Computed values

MS-B86bl run on Cu2In2SnSb (space group R3m) (remark: doubtful) finished: density of electronic states g(E) within roughly 0.2 eV on either side of the Fermi level = 0.321 states/eV per atom